Q: What does r2SCAN+rVV10 give for KAsS₂ (R-3, No. 148)?
A: The incompressibility is 17 GPa.

Task: estimate the PBEsol, with HSE06's band energies result for WS2 (P63/mmc) (carriers: holes).
Answer: hole mobility μh along the most favorable axis, calculated with full matrix elements 1500 cm2/V·s, mobility of holes parallel to the basal plane 1500 cm2/V·s, μp ∥ c (uniaxial crystal) 640 cm2/V·s, weighted hole mobility μ(m*_DOS/me)^(3/2) 480 cm2/V·s, hole momentum relaxation time 370 fs and p-type Seebeck coefficient magnitude predicted by that model for 10¹⁸ carriers/cm³ 360 μV K⁻¹

Q: What does r2SCAN+rVV10 give for the (20-21) surface of Tl2W3Te7I6 (P31m)?
A: The surface formation energy is 0.16 J/m².

Q: What does HSE06 give for BaGeO₃ (barium metagermanate) (P6₃cm, No. 185)?
A: The calculated energy band gap is 5.62 eV.